DFT results

InGaB2As4 (Amm2) by HSE -> calculated band gap 0.7 eV
Rb$_2$KAu$_3$Bi$_2$ (R$\bar{3}$m, #166), at 3 GPa by MACE-MPA-0 (machine-learned potential) (remark: without LO-TO splitting) -> top optical phonon 164 cm-1
MgSn$_2$GeO$_4$ (I4mm, #107) by optB88-vdW (remark: doubtful: the cell and its end members may not have kept one structure) -> energy of mixing from MgSn3O4 and MgGe3O4 in the I4mm structure 13.02 meV/atom
Hg$_2$PtCu$_3$ (P$\bar{3}$m1, #164) by PET-OMat-S (machine-learned potential) (remark: without LO-TO splitting) -> top optical phonon 166 cm-1
MgTiN2 (I41/amd), on the lattice of MgTaN2 by HSE -> calculated smallest direct gap 0.851 eV
Na$_2$ScBO$_4$ (I$\bar{4}$, #82) by optPBE-vdW -> energy of formation -2.6 eV/atom
Sn$_2$Pt$_2$S$_7$Te (Cm, #8), +1.8% shear strain between [001] and [010] by HSE -> calculated band gap 1.2 eV
TiNbMoCu (F-43m), -0.5% biaxial strain in the (001) plane by HSE (remark: without LO-TO splitting) -> top optical phonon 241 cm-1
Mg$_5$ZnO$_6$ (P$\bar{6}$m2, #187), -1% biaxial strain in the (11-20) plane by DD-r2SCANH -> calculated smallest direct gap 6.318 eV
Mg$_3$CdTe$_4$ (P$\bar{4}$3m, #215) by GGA-PBEsol -> volume 34 Å³/atom
Sr$_2$GaAuN (P4/mmm, #123) by GGA-PBEsol -> lowest optical phonon at the zone centre (negative if imaginary) -28.24 cm⁻¹
MoZnB4 (Immm) by BEEF-vdW -> energy of formation 0.0 eV/atom